Computed values

Q: What does PET-MAD-S 1.6 (machine-learned potential) give for Cs2TeI3Cl3 (space group Fmm2, orthorhombic) (remark: doubtful: the cell and its end members may not have kept one structure)?
A: The mixing enthalpy with respect to Fm-3m Cs2TeI6 and Fm-3m Cs2TeCl6 is 23.91 meV atom⁻¹.